Sr4Al5Ga (space group Amm2); AM05; mean density of states in a window of roughly ±0.4 eV centred on E_F: 0.675 states/eV per atom